{"compound": "atomic Al adsorbed on Al/Rh-terminated RhAl(110) precovered with 7.9 P per nm²", "system": "slab cell with a surface area of 1.01 nm²", "method": "rev-vdW-DF2", "remark": "the surface itself rearranges; the layer has a lower arrangement that the search missed; the search may have missed a lower arrangement of the layer", "nearest-neighbour Al_ads–P_surf distance [angstrom]": 2.48, "shortest Al(adsorbate)–Al(surface) bond length [angstrom]": 2.72, "nearest-neighbour Al_ads–Rh_surf distance [angstrom]": 3.04}